According to optB88-vdW//rev-vdW-DF2, the reaction Ru(cod)* → Ru(cyclo[CCH2CH2CHCHCH2CH2CH])* + H* on Ru(0001) (cod: 1,5-cyclooctadiene) (remark: this method puts whole depositions too far uphill) has a reaction energy (each species adsorbed separately) of -0.36 eV.

According to r2SCAN+rVV10, the reaction BuPO3H2 → O2P(OH)Bu* + H* (by O-H scission, on the surface's metal atoms; BuPO3H2 = butylphosphonic acid) on bare cubic TaN(100), distorted (1.54 nm² cell) (remark: not checked against measurements; a structure isn't fully relaxed; its electronic state is in doubt; the ideal slab's distortion is peculiar to this cell) has a reaction energy (from the separated reactants to the adsorbed products) of -4.66 eV.

At the RPBE//rev-vdW-DF2 level, the reaction B2* → 2 B* on Ni/Si-terminated NiSi(111) (remark: not checked against measurements) shows a reaction energy (each species adsorbed separately) of -0.70 eV.

At the optB88-vdW//rev-vdW-DF2 level, the dissociation of adsorbed Mo(OH)Cl into adsorbed Mo(OH) and Cl on Mo/N-terminated β-Mo₂N(001) (remark: this method puts whole depositions too far uphill) shows a reaction energy (each species adsorbed separately) of 0.51 eV.

According to optB88-vdW//rev-vdW-DF2, Al(N(CH₃)₂)F* → AlF* + N(CH₃)₂* on the Al-terminated RuAl(100) surface (remark: this method puts whole depositions too far uphill) has a reaction energy (each species adsorbed separately) of 0.74 eV.

According to optB88-vdW//rev-vdW-DF2, the surface reaction CHCHCHCO_ads → CHCHCH_ads + CO_ads over Rh(211) (remark: not checked against measurements) has a reaction energy (each species adsorbed separately) of -0.79 eV.

According to ωB97M-V//r2SCAN+rVV10, the reaction Hf(NMe2)4 → HfC8H24N4(H)* (in which the surface's O-H bond parts, with what it took from the surface in brackets; Hf(NMe2)4 = tetrakis(dimethylamido)hafnium) at a full inhibitor layer of 3-hexyne (bound by hexyne + H* → C6H11*; 2.5 per nm²) on a-HfO₂ with a surface OH coverage of 6.7 per nm² (1.19 nm² cell) (remark: not checked against measurements; a product has no bond to the surface, and might desorb; one patch of a glass that a learned potential made) has a reaction energy (from the separated reactants to the adsorbed products) of -0.48 eV.

At the rev-vdW-DF2//r2SCAN+rVV10 level, the reaction Hf(MeCp)2Me(OMe) → Hf(MeCp)2(OMe)* + Me* (Hf(MeCp)2Me(OMe) = methoxo(methyl)bis(methylcyclopentadienyl)hafnium) at a full inhibitor layer of trimethoxy(propyl)silane (bound by Si(nPr)(OMe)3 → SiC5H13O2* + CH2O* + ½ H2; 2.0 per nm²), less one molecule per cell, on bare W(110) (1.48 nm² cell) (remark: not checked against measurements; other bonds change too; the reference layer relaxed to a lower form) shows a reaction energy (from the separated reactants to the adsorbed products) of -1.16 eV.

At the r2SCAN+rVV10//rev-vdW-DF2 level, the reaction tmeda* → CH3N(CH3)CH2CHN(CH3)CH3* + H* on Si-terminated NiSi2(111) (tmeda: tetramethylethylenediamine) (remark: not checked against measurements) shows a reaction energy (each species adsorbed separately) of 0.13 eV.

According to r2SCAN+rVV10//rev-vdW-DF2, the cleavage of one O atom from adsorbed HCHO to form CH₂* and O* on the Sc/Si termination of ScSi(010) (axes chosen so that c < a < b) (remark: not checked against measurements; the program warned about an electronic state) has a reaction energy (each species adsorbed separately) of -0.65 eV.

At the rev-vdW-DF2//r2SCAN+rVV10 level, the reaction CH3* + H* → CH4(g) (recombinative desorption) at the two atoms of one dimer (Si-CH3 and Si-H) on otherwise uncovered silicon (001) surface with 2×1 periodicity (2.36 nm² cell) (remark: not checked against measurements) shows a reaction energy (to the separated products) of 1.65 eV.

According to r2SCAN on r2SCAN+rVV10 geometries, the reaction Hf-O + H2O → Hf-OH + H-O of one molecule with one Hf-O bond in non-crystalline HfSiO₄ (lowest found in a search over such bonds) (remark: the same calculation in r2SCAN+rVV10 missed its lab check on reaction energies; a learned potential made the glass; the search is unsure in glasses with a metal; the attacked bond doesn't fully break) has a reaction energy (from the free gas and the empty glass, negative if favourable) of -1.53 eV.

At the RPBE//rev-vdW-DF2 level, CCC* -> C2* + C* at the Si-terminated tetragonal MoSi₂ (112) surface (remark: not checked against measurements; the surface itself rearranges) shows a reaction energy (each species adsorbed separately) of 1.15 eV.

According to RPBE//rev-vdW-DF2, the reaction Mo(C6H6)(CO)3* → Mo(cyclo[CCHCHCHCHCH])(CO)3* + H* on Mo(110) precovered with 11.4 O per nm² (1.75 nm² cell) (remark: this method puts whole depositions too far uphill; the layer rearranges into a higher form than its reference, and a lower one may exist; the layer has a lower arrangement that the search missed) has a reaction energy (each species adsorbed separately) of -0.02 eV.

According to optB88-vdW//r2SCAN+rVV10, the reaction Ru(tmm)(CO)3 → Ru(tmm)(CO)2* + CO (Ru(tmm)(CO)3 = tricarbonyl(trimethylenemethane)ruthenium) on (101) surface of α-cristobalite SiO₂ with 4.9 Si–H bonds per nm² (1.63 nm² cell) (remark: not checked against measurements) has a reaction energy (from the separated reactants to the separated products) of 1.11 eV.

At the RPBE//rev-vdW-DF2 level, the reaction Al(dmap)(CH3)* → Al(CH3)* + dmap* on Ni(111) (dmap: 1-dimethylamino-2-propoxide) (remark: this method puts whole depositions too far uphill) shows a reaction energy (each species adsorbed separately) of 0.66 eV.

According to optB88-vdW//rev-vdW-DF2, the reaction SiBrCl2* → SiBrCl* + Cl* on Si-terminated TaSi2(10-12) (remark: not checked against measurements) has a reaction energy (each species adsorbed separately) of -0.17 eV.

At the optB88-vdW//rev-vdW-DF2 level, the reaction Sc(acac)2* → Sc(CH3C(O)CHC(CH2)O)(acac)* + H* on Al/Sc-terminated Al3Sc(111) (acac: acetylacetonate) (remark: this method puts whole depositions too far uphill) shows a reaction energy (each species adsorbed separately) of -0.18 eV.

According to rev-vdW-DF2, the reaction C6H6* → cyclo[CCHCHCHCHCH]* + H* on Si-terminated C54-TiSi2(111) precovered with 18.4 Si per nm² (1.36 nm² cell) (remark: not checked against measurements; the surface itself rearranges; the layer rearranges into a lower form than its reference; an adsorbed state may be short-lived; the layer is metastable) has a reaction energy (each species adsorbed separately) of -1.22 eV.

According to r2SCAN+rVV10, the etch step Cl2(g) → Cl (on 1 W) + Cl (on 2 W) (Cl2 breaking its Cl-Cl bond) on bare tetragonal W2N(001), of the β-Mo2N type (1.46 nm² cell) (remark: not checked against measurements; the surface is metastable, as it has a lower form) has a reaction energy (from the separated reactants to the product) of -6.34 eV.

At the r2SCAN on r2SCAN+rVV10 geometries level, the reaction Si-O + H2O → Si-OH + H-O of one molecule with one Si-O bond in non-crystalline MgSiO₃ (mean over 3 typical bonds) (remark: the same calculation in r2SCAN+rVV10 missed its lab check on reaction energies; a learned potential made the glass; the search is unsure in glasses with a metal; at some sites the attacked bond doesn't fully break) shows a reaction energy (from the free gas and the empty glass, negative if favourable) of 0.88 eV.

According to rev-vdW-DF2//r2SCAN+rVV10, the reaction N-H* + Ru(EtCp)2 → N-Ru(EtCp)* + EtCpH (Ru(EtCp)2 = bis(ethylcyclopentadienyl)ruthenium) at a full inhibitor layer of butyltrihydroxysilane (bound by Si(nBu)(OH)3 + NH2* → SiC4H11O3* + NH3; 3.4 per nm²), less one molecule per cell, on a-Si₃N₄ with 4.3 NH₂/nm² and 4.3 NH/nm² (1.16 nm² cell) (remark: not checked against measurements; its edge-sharing tetrahedra may be unusually reactive; one patch of a glass that a learned potential made; the reference layer relaxed to a lower form; the slab has a lower form) has a reaction energy (from the separated reactants to the adsorbed products) of 1.79 eV.

At the r2SCAN+rVV10//rev-vdW-DF2 level, the reaction AlI* + H* → Al* + HI* on Al-terminated γ-TiAl(110) (remark: this method puts whole depositions too far uphill; the slab's lower magnetic state isn't used) shows a reaction energy (each species adsorbed separately) of 2.76 eV.

At the HSE06-D3(BJ)//r2SCAN+rVV10 level, the reaction Bi (adatom) + As (top layer) → Bi (top layer) + As (adatom) (an adatom's exchange into the top layer) on clean GaAs (110) (1.35 nm² cell) (remark: not checked against measurements) shows a reaction energy of 0.83 eV.

According to rev-vdW-DF2//r2SCAN+rVV10, the reaction SiH2CH3* → SiH(CH3)* + H* (decomposition of an adsorbed fragment; the group's H moves to a surface Si atom that is three or more bonds from its site, and its Si atom bonds to a surface Ge atom that is two bonds from its site) at the two atoms of one dimer (Si-SiH2CH3 and Si-H) on otherwise clean Si0.5Ge0.5(001)-2×1, strained to the lattice of Si (−2.0%) (2.36 nm² cell) (remark: not checked against measurements; one random arrangement of the alloy) has a reaction energy (to the product, at the best site found) of -0.31 eV.

According to r2SCAN+rVV10, the reaction Si-CH3 + CH3OH → Si-OCH3 + CH4 of one molecule with one Si-CH3 bond in organosilicate glass (SiCOH) with two methyl groups to three Si (modelled as Si27C18O45H54) (mean over 3 typical bonds) (remark: this method missed its lab check on reaction energies; the glass is a bond-switching model) has a reaction energy (from the free gas and the empty glass, with the by-product removed to the gas, negative if favourable) of -1.27 eV.

At the r2SCAN on r2SCAN+rVV10 geometries level, the reaction Si-O + NH3 → Si-NH2 + H-O of one molecule with one Si-O bond in organosilicate glass (SiCOH) with 25% of its bridges as Si-CH₂-Si (Si₃₂C₁₆O₄₈H₃₂ model) (lowest found in a search over such bonds) (remark: the same calculation in r2SCAN+rVV10 missed its lab check on reaction energies; the glass is a bond-switching model) shows a reaction energy (from the free gas and the empty glass, negative if favourable) of 0.35 eV.

At the rev-vdW-DF2 level, the reaction CCN* → CN* + C* on Al/Co-terminated CoAl(110) (remark: not checked against measurements) shows a reaction energy (each species adsorbed separately) of -0.58 eV.

At the optB88-vdW//rev-vdW-DF2 level, the NH₃* + O* → NH₂* + OH* step on the (111) surface of Cu (remark: not checked against measurements) shows a reaction energy (each species adsorbed separately) of -0.01 eV.

At the optB88-vdW//rev-vdW-DF2 level, cleavage of hydrogen from surface-bound (CH₃)₃CNH₂, with (CH₃)₃CNH and H both staying adsorbed, on Al₃Ta(110) terminated by aluminum (remark: not checked against measurements) shows a reaction energy (each species adsorbed separately) of -0.18 eV.

According to HSE06-D3(BJ)//r2SCAN+rVV10, the reaction OH* + aniline → NHPh* + H2O on a-InGaZnO₄ with a surface OH coverage of 6.9 per nm² (1.16 nm² cell) (remark: not checked against measurements; one patch of a glass that a learned potential made; the slab has a lower form) has a reaction energy (from the separated reactants to the adsorbed products) of -0.81 eV.

At the rev-vdW-DF2//r2SCAN+rVV10 level, the reaction [C4H12NSi]H* + Hf(NMe2)4 → [C4H12NSi]Hf(NMe2)3* + HNMe2 (Hf(NMe2)4 = tetrakis(dimethylamido)hafnium) at a full inhibitor layer of bis(dimethylamino)dimethylsilane (bound by SiMe2(NMe2)2 + 2 H* → SiC4H13N* + C2H7N; 2.0 per nm²) on a-WO₃ with 4.1 OH/nm² (W native oxide model) (1.46 nm² cell) (remark: not checked against measurements; one patch of a glass that a learned potential made; other bonds change too; the reference layer relaxed to a lower form) shows a reaction energy (from the separated reactants to the adsorbed products) of -1.10 eV and a reaction energy (from the separated reactants to the separated products) of -0.16 eV.